According to r2SCAN meta-GGA, an In atom (bonded to 5 O; 2.98 Å from the defect) at an O vacancy (charge +2; the missing O was bonded to 1 In, 1 Ga and 1 Zn; nearest metals In at 2.1 Å, Ga at 2.3 Å, Zn at 2.4 Å, In at 3.0 Å and In at 3.4 Å) in InGaZnO4 in the amorphous state (remark: not checked against measurements; a learned potential made the glass; without the cell's charged background, about 0.2 eV higher per unit of positive charge; with the core hole its sign may differ) has an initial-state In 1s core-level binding energy shift relative to the In average in the defect-free film of 0.60 eV and an initial-state chemical shift of the In 1s XPS binding energy from the same atom's defect-free value of 0.21 eV.

At the transition-state theory on optB88-vdW//r2SCAN+rVV10 level, H2 adsorbed on model SiOCH surface (methylated a-SiO2, 2.8 Si-CH3 and 1.4 OH per nm²) bearing O-WF5* formed from O-H* and WF6 with release of HF (1.45 nm² cell) (remark: not checked against measurements; one patch of a glass that a learned potential made; the slab may have a lower form) shows an Arrhenius parameter Ea of molecular desorption at 250 °C of 0.05 eV, a log10[k_des,mol (s⁻¹)] at 150 °C of 11.8, a log10[k_des,mol (s⁻¹)] at 250 °C of 11.9, a log10[k_des,mol (s⁻¹)] at 350 °C of 12.0 and a log10[k_des,mol (s⁻¹)] at 450 °C of 12.0.